DFT results

β-Si3N4(10-10) with 4.5 NH2 and 4.5 NH per nm², surface Si atom (bonded to 3 N, and to O of the adsorbate; 1.3 Å below the adsorbate-free surface's top heavy atom) beside adsorbed atomic O, coverage 0.76 per nm² by HSE06 ΔSCF on r²SCAN+rVV10 geometries (remark: its lab check passed, but had no case like this; at best metastable, as a reacted form is lower; a bond of the surface opens) → Si 2p3/2 BE (vs. E_vac of the adsorbate-free surface, one-point calibration to experiment) 105.90 eV, Si 2p3/2 CLS relative to the substrate component 0.31 eV
(101) surface of α-cristobalite SiO2 with a single-silanol density of 4.9 nm⁻², Si atom (in C6H18SbSi2Zn; bonded to 3 C and Sb; one of 2 alike) of the adsorbed product of the step O-ZnCl* + Sb(SiMe3)3 → O-Zn(Sb(SiMe3)2)* + SiMe3Cl (earlier: ZnCl2 binds at O-H and loses Cl as HCl), coverage 0.61 per nm² by PBEsol ΔSCF on r²SCAN+rVV10 geometries (remark: its lab check passed, but had no case like this; the product may have lower forms; less sure, as electrons probably drifted into a level that the hole pulls down) → Si 2p3/2 BE (vs. E_vac of the adsorbate-free surface, one-point calibration to experiment) 105.52 eV, Si 2p3/2 CLS relative to the substrate component -2.88 eV
pristine copper (111) substrate, Si atom (bonded to 4 O) of intact adsorbed Si(OMe)4, coverage 1.14 per nm² by PBEsol ΔSCF on r²SCAN+rVV10 geometries (remark: its lab check passed, but had no case like this; the hole is probably overscreened in this small cell) → BE(Si 2p3/2) relative to the Fermi edge with single-line experimental calibration 102.71 eV
pristine C54 TiSi2(001), surface Si atom (bonded to 2 Si and 4 Ti, and to C of the adsorbate; 0.1 Å below the adsorbate-free surface's top heavy atom) beside intact adsorbed CF, coverage 0.64 per nm² by RPBE ΔSCF on r²SCAN+rVV10 geometries (remark: its lab check passed, but had no case like this; the thin slab distorts; the surface is metastable, as it has a lower form; at best metastable, as a reacted form is lower) → BE(Si 2p3/2) relative to the Fermi edge with single-line experimental calibration 99.40 eV, Si 2p3/2 CLS relative to the substrate component 0.32 eV
pristine tantalum (110) substrate, Si atom (bonded to N and 3 C; one of 2 alike) of intact adsorbed SiMe3(NHSiMe3), coverage 0.81 per nm² by RPBE ΔSCF on r²SCAN+rVV10 geometries (remark: its lab check passed, but had no case like this) → BE(Si 2p3/2) relative to the Fermi edge with single-line experimental calibration 101.37 eV
p(2×2) asymmetric-dimer phase of clean Si0.5Ge0.5(100), surface Si atom (bonded to Si and 2 Ge, and to N of the adsorbate; 0.4 Å below the adsorbate-free surface's top heavy atom) beside intact adsorbed SiMe3(NMe2), coverage 0.82 per nm² by r²SCAN ΔSCF on r²SCAN+rVV10 geometries (remark: its lab check passed, but had no case like this; one random arrangement of the alloy) → Si 2p3/2 BE (vs. E_vac of the adsorbate-free surface, one-point calibration to experiment) 104.91 eV, Si 2p3/2 CLS relative to the substrate component 0.70 eV, initial-state part of BE(Si 2p3/2) − BE(substrate Si 2p3/2) 0.60 eV, Si 2p3/2 final-state shift vs. the substrate line 0.10 eV
pristine GaAs (110) facet, Si atom (in Cl2HSi; bonded to H and 2 Cl, and to As of the surface) of reacted SiHCl3 (split into Cl2HSi (on As) and Cl (on Ga)), coverage 0.74 per nm² by HSE06 ΔSCF on r²SCAN+rVV10 geometries (remark: its lab check passed, but had no case like this; other products may be lower) → Si 2p3/2 BE (vs. E_vac of the adsorbate-free surface, one-point calibration to experiment) 107.10 eV
pristine tungsten (110) substrate, Si atom (bonded to 4 W of the surface) of reacted SiI4 (split into Si (on W) and 4 × I (on W)), coverage 0.88 per nm² by PBEsol ΔSCF on r²SCAN+rVV10 geometries (remark: its lab check passed, but had no case like this; other products may be lower) → BE(Si 2p3/2) relative to the Fermi edge with single-line experimental calibration 98.36 eV
pristine (101) facet of anatase TiO2, Si atom (bonded to N and 3 C) of intact adsorbed SiMe3(NMe2), coverage 0.86 per nm² by r²SCAN ΔSCF on r²SCAN+rVV10 geometries (remark: its lab check passed, but had no case like this) → Si 2p3/2 BE (vs. E_vac of the adsorbate-free surface, one-point calibration to experiment) 106.14 eV
hydroxyl-covered monoclinic ZrO2(-111) with a bridging OH density of 4.5 × 10¹⁴ cm⁻², Si atom (bonded to 2 H and N, and to 2 O of the surface) of intact adsorbed SiH3(NiPr2), coverage 0.75 per nm² by r²SCAN ΔSCF on r²SCAN+rVV10 geometries (remark: its lab check passed, but had no case like this; a bond of the surface opens) → Si 2p3/2 BE (vs. E_vac of the adsorbate-free surface, one-point calibration to experiment) 105.49 eV
bare Ir(111), Si atom (in SiH; bonded to H, and to 3 Ir of the surface) of the adsorbed product of the step SiH3* → SiH2* + H* (earlier: SiH4 dissociates at its bond to H), coverage 0.98 per nm² by RPBE ΔSCF on r²SCAN+rVV10 geometries (remark: its lab check passed, but had no case like this; one H had left the Si atom beforehand, which the equation doesn't show; the product may have lower forms) → BE(Si 2p3/2) relative to the Fermi edge with single-line experimental calibration 99.64 eV
NH2/H-terminated Si(100)-(2×1) (one of each per dimer, all NH2 on the same side of the dimer row), surface Si atom (bonded to N and 2 Si, and to O of the adsorbate; 1.6 Å below the adsorbate-free surface's top heavy atom) beside reacted CO2 (inserted into a surface Si-Si bond), coverage 0.85 per nm² by HSE06 ΔSCF on r²SCAN+rVV10 geometries (remark: other products may be lower) → Si 2p3/2 BE (vs. E_vac of the adsorbate-free surface, one-point calibration to experiment) 104.88 eV, Si 2p3/2 CLS relative to the substrate component 1.53 eV